We ran r2SCAN meta-GGA on AlTi5ZrP2 (Amm2, No. 38) and found that its DOS within ~0.2 eV of EF is 0.426 states/eV per atom.
We ran PET-OMat-S (machine-learned potential) on Al2NiCo2Ru3 (P4/mmm, No. 123) and found that its incompressibility is 198 GPa.
When CuCPS (R3m, No. 160) is calculated with DFT (PBEsol), the atomic volume is 19 Å3/atom.
We ran DFT (PBEsol) on Al4GaP5 (I-4) (on the lattice of Al4GaAs5) and found that its Debye characteristic temperature from elastic data is 491.6 K.
When Hg3HfSe2Br6 (P21/c) is calculated with HSE06 hybrid DFT, the calculated smallest direct gap is 3.281 eV.
We ran r2SCAN meta-GGA on Cu5Au (Pmmn, No. 59) (-0.75% uniaxial strain parallel to [001]) and found that its d_max from Au to its first coordination shell is 2.646 Å and its average transverse strain is 0.273 %.
When ZrGeO4 (R-3m, No. 166) is calculated with r2SCAN meta-GGA, the crystal density is 6.286 g/cm3, the avg. NN distance rNN is 2.093 Å, the unit-cell edge length a is 3.477 Å, the unit-cell parameter c is 17.25 Å and the avg. NN distance at the Ge site (8 neighbors) is 2.094 Å.
We ran vdW-DF2 on B4PAsSb2 (Amm2, No. 38) and found that its atomic volume is 16 Å3/atom.
When Sn2CoPd2Au (P3m1, No. 156) is calculated with r2SCAN meta-GGA, the atomic volume is 16 Å3/atom.
When Rh7Sn3 (C2/m) (+1.5% uniaxial strain along [010]) is calculated with r2SCAN meta-GGA, the DOS within ~0.2 eV of EF is 0.623 states/eV per atom, the strain energy is 1.757 meV atom⁻¹ and the uniaxial stress (tension positive) is 2.417 GPa.
We ran PBEsol+DMFT on Cu4As6N12O (I-43m, No. 217) and found that its calculated bandgap is 3.2 eV.
We ran r2SCAN+D3(BJ) on SnZnPt2Ca (P4/nmm, No. 129) and found that its calculated bandgap is 0.0 eV.
We ran HSE06 hybrid DFT on Ni2NpGe2 (I4/mmm, No. 139) and found that its DOS within ~0.4 eV of EF is 0.629 states/eV per atom.
When GaHgCl4 (P-1, No. 2) (pressure: 4 GPa) is calculated with PBEsol+D3(BJ), the atomic volume is 21 Å3/atom.
When HgCsN3O6 (R3, No. 146) (under biaxial strain of -3% in the (0001) plane) is calculated with PET-OMat-S (machine-learned potential), the atomic volume is 16 Å3/atom.
When C6H2Br4 (P21/c) is calculated with HSE06+D3(BJ) (remark: doubtful), the directionally averaged hole effective mass (harmonic mean) is 1.506 m_0.
When TaRuGe (P-6m2) is calculated with DFT (PBEsol), the incompressibility is 239 GPa.
When Zn2CdSnO4 (Imm2) is calculated with HSE06 hybrid DFT, the electron effective mass is 0.68 m_0.
We ran DFT (PBEsol) on Bi2ScNaO6 (R3, No. 146) and found that its formation enthalpy is -1.8 eV atom⁻¹.
We ran SevenNet-l3i5 (machine-learned potential) on Ag2KPSe4 (I222, No. 23) (remark: without LO-TO splitting) and found that its ω_max(Γ) is 367 cm-1.
We ran r2SCAN meta-GGA on Pd4AuCuSn4 (Pm) (+3.6% uniaxial strain along [010]) and found that its DOS within ~0.2 eV of EF is 0.330 states/eV per atom and its uniaxial stress (tension positive) is 3.501 GPa.
When Rb3CsP2F10 (Pmm2, No. 25) is calculated with HSE06 hybrid DFT, the incompressibility is 17 GPa.
When In2PdNi (Pmm2, No. 25) is calculated with rMGGAC, the calculated bandgap is 0.0 eV.
When AsOFCl2 (P2_1/c, No. 14) is calculated with rev-vdW-DF2, the atomic volume is 23 Å3/atom.